Calculated properties

LDA predicts that a neutral selenium vacancy defect in tetragonal ordered ZrGeSe₀.₅S₀.₅ (space group P4mm) (24-atom supercell, referenced to the pure elements) has a formation enthalpy of 3.53 eV.
r2SCAN+rVV10 gives neutral carbon on the sulfur site in zirconium carbosulfide MAX phase (32-atom supercell, referenced to the pure elements) (remark: doubtful: it includes the strain energy of another functional's geometry) a formation enthalpy of 3.67 eV.
SevenNet-l3i5 (machine-learned potential) gives a neutral Rh-on-Ca antisite in CaRh2 (space group Fd-3m) (24-atom cell, Ca-rich) a formation enthalpy of 2.84 eV.
r²SCAN gives neutral ruthenium on the nickel site in rhombohedral NiRuGe₄ (space group R3̄m) (24-atom supercell, referenced to the pure elements) (remark: doubtful: it includes the strain energy of another functional's geometry) a formation enthalpy of 0.27 eV.
PBE gives neutral molybdenum on the scandium site in cubic Mo₄TaSc (space group F4̄3m) (24-atom supercell, referenced to the pure elements) a formation enthalpy of 1.48 eV.
PBEsol+D3 gives a neutral Al vacancy (site 2 of 4) in InAl2N3 (space group Cm) (36-atom cell, from the pure elements) (remark: doubtful: it includes the strain energy of another functional's geometry) a formation enthalpy of 9.54 eV.
MACE-MPA-0 (machine-learned potential) predicts that a neutral Ga vacancy in MnGa4 (space group Im-3m) (30-atom cell, Mn-rich) has a formation enthalpy of 1.18 eV.
PBEsol predicts that a neutral titanium vacancy defect in monoclinic ordered Hf₀.₅Ti₀.₅B (space group P2₁/m) (32-atom supercell, referenced to the pure elements) (remark: doubtful: it includes the strain energy of another functional's geometry) has a formation enthalpy of 5.16 eV.
PBE predicts that a neutral zirconium vacancy defect in tetragonal zirconium oxysulfide (24-atom supercell, referenced to the pure elements) has a formation enthalpy of 10.01 eV.
PET-OMAD-S (machine-learned potential) gives neutral germanium on the silicon site (next to 2 Ge, 2 Si and 8 Ti) in monoclinic ordered TiSi₀.₇₅Ge₀.₂₅ (space group P2/m) (32-atom supercell, referenced to the pure elements) a formation enthalpy of 0.16 eV.
PBEsol predicts that a neutral Ba vacancy in cubic BaZrO3 (space group Pm-3m) (35-atom cell, from the pure elements) has a formation enthalpy of 8.66 eV.
WC predicts that a neutral zirconium vacancy defect in cubic ordered Zr₀.₂₅Ti₀.₇₅N (space group Pm3̄m) (32-atom supercell, referenced to the pure elements) (remark: doubtful: it includes the strain energy of another functional's geometry) has a formation enthalpy of 3.98 eV.
LDA gives a neutral ruthenium vacancy defect in tetragonal AlRu₂Nb (space group P4/mmm) (32-atom supercell, referenced to the pure elements) a formation enthalpy of 2.36 eV.
PBEsol predicts that neutral germanium on the tin site in trigonal SnSi₃CGe₃ (space group P3m1) (32-atom supercell, referenced to the pure elements) has a formation enthalpy of 0.50 eV.
PBE gives a neutral interstitial hydrogen atom in monoclinic BTO (space group Pm) (30-atom supercell, referenced to the pure elements) (remark: doubtful: it includes the strain energy of another functional's geometry) a formation enthalpy of 1.13 eV.
r²SCAN predicts that a neutral zinc vacancy defect (next to 1 S and 3 Se) in rhombohedral ordered ZnS₀.₅Se₀.₅ (space group R3m) (28-atom supercell, referenced to the pure elements) has a formation enthalpy of 3.83 eV.